DFT results

With rSCAN, we obtain for cubic aluminium phosphide (on the lattice of GaP) a hole effective mass mh* harmonically averaged over directions of 0.361 m₀.